Calculated properties

Q: What does PBEsol give for Sr2BaAs2 in P-3m1?
A: The B0 is 30 GPa.

Q: What does PBEsol give for SnMoO4 in P213?
A: The B0 is 20 GPa.

Task: estimate the PBEsol result for ZrLu2O5 in C2/c.
Answer: B0 163 GPa

Task: estimate the PBEsol result for SnCu2Au2 in I4mm.
Answer: B0 129 GPa

Task: estimate the PBEsol result for PbGe13 in I-4m2.
Answer: B0 61 GPa

Q: What does PBEsol give for La4Zr4Bi3Pb in I4mm?
A: The B0 is 71 GPa.

Task: estimate the PBEsol result for V2NP in P63/mmc.
Answer: B0 246 GPa

Q: What does PBEsol give for scheelite-type TcRbO4?
A: The B0 is 20 GPa.

Task: estimate the MACE-MPA-0 (machine-learned potential) result for AlLu2ScO6 in C2/m.
Answer: B0 170 GPa

Task: estimate the PBEsol result for AuCu7 in Fm-3m.
Answer: B0 169 GPa

Q: What does PBEsol give for MgCaNi2P2 in P-3m1?
A: The B0 is 104 GPa.

Task: estimate the r2SCAN result for Mo2W in Fmmm.
Answer: B0 288 GPa